DFT results

We ran r2SCAN on tetragonal Sr6Cu3N5 (#105) and found that its formation energy is -0.62 eV/atom.
We ran r²SCAN+rVV10 on hexagonal MgPt2Ge (#194) and found that its formation energy is -0.62 eV/atom.
When tetragonal BeAl2SiN4 (#121) is calculated with HSE06, the formation energy is -1.36 eV/atom.
When tetragonal CuCd2GaTe4 (#121) is calculated with r2SCAN, the formation energy is -0.43 eV/atom.
We ran r2SCAN on rhombohedral Zr3Co8Cu (#160) and found that its formation energy is -0.17 eV/atom.
We ran r2SCAN on tetragonal Mn5Ga3 (#123) and found that its formation energy is -0.18 eV/atom.
When triclinic K2Mn3O7 (#2) is calculated with r2SCAN, the formation energy is -2.05 eV/atom.
When hexagonal Ho3CuGeS7 (#173) is calculated with r2SCAN, the formation energy is -1.67 eV/atom.
We ran HSE06 on BaIn4Te7 (Pmn21) and found that its formation energy is -0.70 eV/atom.
When triclinic Cr7(PO4)6 (#2) is calculated with HSE06, the formation energy is -2.33 eV/atom.
We ran r2SCAN on hexagonal Zr2BS (#194) and found that its formation energy is -1.39 eV/atom.
When monoclinic SrInF5 (#15) is calculated with r2SCAN, the formation energy is -3.45 eV/atom.